First-principles data

| Formula | Symmetry | Case | Method | Result |
|---|---|---|---|---|
| Ag2BeGeTe4 | No. 42 | - | BEEF-vdW | calculated band gap 0.00 eV |
| Ba2NbIrO6 | Fm-3m | Y substituting for Ba, 1 in 6 | r²SCAN | substitution energy 1.19 eV |
| CaAlSiN<sub>3</sub> | P2<sub>1</sub>, monoclinic | (100)-oriented surface, 4.9 Å thick film | HSE | surface energy 1.50 J/m² |
| Ti<sub>3</sub>V<sub>2</sub>CrC<sub>6</sub> | C2/m, monoclinic | - | PBEsol+DMFT | largest lasting moment of a d shell in the paramagnet 0.506 μB; largest instantaneous moment of a d shell 1.943 μB |
| LaScRu2O6 | R3 | - | OFR2 | density of states within about 0.4 eV of the Fermi level 0.485 states/eV per atom; spin polarisation near the Fermi level -53.05 %; largest spin moment on one atom 0.816 μB |
| In5PAs3Sb | Imm2 | (010) surface, 8.7 Å film | r²SCAN | calculated band gap 0.97 eV |
| TaNb<sub>2</sub>WP<sub>4</sub> | Pmm2, orthorhombic | neutral Ta antisite on the Nb site (Ta<sub>Nb</sub>) (site 1 of 2), 32-atom simulation cell | GGA-PBEsol | density of states within about 0.4 eV of the Fermi level 0.322 states/eV per atom |
| NiGaO<sub>3</sub> | - | (001)-oriented film, thickness ≈ 9 Å, indexed as {0001} in the underlying hexagonal cell | GGA-PBEsol | lattice constant a 4.943 Å; lattice constant b 4.944 Å; mean distance to the nearest neighbour 1.871 Å; height between the outermost atoms 6.745 Å |